DFT results

Task: estimate the PBEsol ΔSCF on r²SCAN+rVV10 geometries result for a surface Ti atom (bonded to 5 O, and to F of the adsorbate; 2.2 Å below the adsorbate-free surface's top heavy atom) beside reacted F2 (split into 2 × F (on Ti)) on chlorinated rutile TiO2(110), with 2.6 terminal Cl and 2.6 bridging Cl per nm² (adsorbed at a surface density of 0.87 × 10¹⁴ per cm²) (remark: its lab check passed, but had no case like this; its calibration, in a metal, may not carry over; other products may be lower; less sure, as electrons probably drifted into a level that the hole pulls down; less sure for a transition metal in a compound).
Answer: BE(Ti 2p3/2) relative to E<sub>vac</sub> of the surface prior to adsorption (single-line experimental calibration) 464.23 eV

Task: estimate the PBEsol ΔSCF on r²SCAN+rVV10 geometries result for a surface Ti atom (bonded to 5 N, and to N of the adsorbate; 0.1 Å below the adsorbate-free surface's top heavy atom; one of 2 alike) beside the adsorbed product of the step SiH2(NEt2)2 → SiH2(NEt2)* + NEt2* on clean TiN(100) (adsorbed at a surface density of 0.86 × 10¹⁴ per cm²) (remark: its lab check passed, but had no case like this; the program warned about the relaxation's electronic state; its calibration, in a metal, may not carry over; the product may have lower forms).
Answer: Ti 2p3/2 core-level binding energy (CLBE, Fermi-level reference, aligned to one measured peak) 454.79 eV

Task: estimate the RPBE ΔSCF on r²SCAN+rVV10 geometries result for a surface Ti atom (bonded to 8 Si, and to O of the adsorbate; 0.2 Å above the adsorbate-free surface's top heavy atom) beside intact adsorbed MoOCl4 on bare C54-phase TiSi<sub>2</sub>(001) (adsorbed at a surface density of 0.64 × 10¹⁴ per cm²) (remark: its lab check passed, but had no case like this; the thin slab distorts; the surface is metastable, as it has a lower form; partly dissociated, with a bond stretched by over 18%; its calibration, in a metal, may not carry over; at best metastable, as a reacted form is lower).
Answer: Ti 2p3/2 core-level binding energy (CLBE, Fermi-level reference, aligned to one measured peak) 454.16 eV